Q: What does DFT (PBEsol) give for the (010) facet of Ru2SnSeS2 (Pc) (slab thickness = 12.0 Å)?
A: The surface formation energy is 1.1 J/m^2.

Task: estimate the LAK result for the (0001) facet of beta-Sn3N4 (P63/m) (slab thickness = 8.7 Å) (remark: doubtful: it includes the strain energy of another functional's geometry).
Answer: surface formation energy 1.9 J/m^2

Q: What does PET-OMat-S (machine-learned potential) give for the (100) facet of Ga3PAs2 (Imm2) (slab thickness = 4.0 Å)?
A: The surface formation energy is 0.5 J/m^2.

Q: What does DFT (PBEsol) give for the (111) surface of L12 PtFe3 (Pm-3m) (6.5 Å film) (remark: doubtful: it includes the strain energy of another functional's geometry)?
A: The surface formation energy is 2.5 J/m^2.

Q: What does PET-OMat-S (machine-learned potential) give for the (11-20) facet of Ge2SiC (P3m1) (slab thickness = 7.1 Å)?
A: The surface formation energy is 0.5 J/m^2.

Task: estimate the DFT-LDA result for the (010) facet of NaLiS2 (C2/m) (slab thickness = 11.4 Å) (remark: doubtful: it includes the strain energy of another functional's geometry).
Answer: surface formation energy 0.6 J/m^2

Q: What does DFT (PBEsol) give for the (010) surface of Rb2Pd3Se4 (Fddd) (5.5 Å film)?
A: The surface formation energy is 0.7 J/m^2.

Q: What does DFT-LDA give for the (11-20) facet of HfZrNi2Sn2 (R3m) (slab thickness = 8.5 Å)?
A: The surface formation energy is 2.3 J/m^2.

Q: What does DFT-LDA give for the (11-20) facet of VNiF (R3m) (slab thickness = 3.9 Å) (remark: doubtful: it includes the strain energy of another functional's geometry)?
A: The surface formation energy is 1.7 J/m^2.

Task: estimate the rev-vdW-DF2 result for the (001) facet of η-AuSn4 (Ccce) (slab thickness = 13.3 Å) (remark: doubtful: it includes the strain energy of another functional's geometry).
Answer: surface formation energy 0.6 J/m^2

Q: What does DFT (PBEsol) give for the (10-10) facet of TaCr2 (P63/mmc) (slab thickness = 8.4 Å) (remark: doubtful)?
A: The surface formation energy is 3.5 J/m^2.

Q: What does DFT (r2SCAN) give for the (110) facet of BaHg (Pm-3m) (slab thickness = 11.6 Å) (remark: doubtful: it includes the strain energy of another functional's geometry)?
A: The surface formation energy is 0.5 J/m^2.

Q: What does PET-MAD-S 1.6 (machine-learned potential) give for the (101) facet of L10 PdZn (slab thickness = 13.3 Å)?
A: The surface formation energy is 1.2 J/m^2.

Q: What does DFT (PBE) give for the (11-20) facet of TiNiSi4 (R-3m) (slab thickness = 7.3 Å) (remark: doubtful: it includes the strain energy of another functional's geometry)?
A: The surface formation energy is 1.4 J/m^2.

Q: What does DFT (PBEsol) give for the (11-20) facet of WC-type TaAs (slab thickness = 8.4 Å)?
A: The surface formation energy is 2.2 J/m^2.

Q: What does DFT (PBEsol) give for the (010) facet of NiNbO4 (P2/c) (slab thickness = 10.9 Å)?
A: The surface formation energy is 1.3 J/m^2.

Q: What does DFT (PBE) give for the (101) facet of Co2B (I4/mcm) (slab thickness = 4.8 Å)?
A: The surface formation energy is 2.7 J/m^2.

Task: estimate the BLYP+D3(BJ) result for the (0001) facet of ilmenite MgSnO3 (slab thickness = 4.8 Å) (remark: doubtful: it includes the strain energy of another functional's geometry).
Answer: surface formation energy 1.6 J/m^2

Q: What does DFT (PBE) give for the (010) facet of GaAl2Sb3 (Cm) (slab thickness = 19.6 Å) (remark: doubtful: it includes the strain energy of another functional's geometry)?
A: The surface formation energy is 0.5 J/m^2.

Task: estimate the PET-OMAD-S+D3(BJ) (machine-learned potential) result for the (11-20) facet of Na3Li3Bi2 (P-6m2) (slab thickness = 10.4 Å).
Answer: surface formation energy 0.6 J/m^2

Task: estimate the SevenNet-0+D3(BJ) (machine-learned potential) result for the (10-10) facet of wurtzite BP (slab thickness = 13.9 Å).
Answer: surface formation energy 1.6 J/m^2

Task: estimate the r2SCAN+SOC result for the (11-20) facet of NbWCN (P3m1) (slab thickness = 8.7 Å) (remark: doubtful: it includes the strain energy of another functional's geometry).
Answer: surface formation energy 3.5 J/m^2

Task: estimate the DFT (r2SCAN) result for the (100) surface of lautite (CuAsS) (Pnma) (5.7 Å film) (remark: doubtful: it includes the strain energy of another functional's geometry).
Answer: surface formation energy 0.4 J/m^2

Task: estimate the DFT (PBE) result for the (100) facet of YIr2Si2 (I4/mmm) (slab thickness = 8.0 Å) (remark: doubtful: it includes the strain energy of another functional's geometry).
Answer: surface formation energy 2.0 J/m^2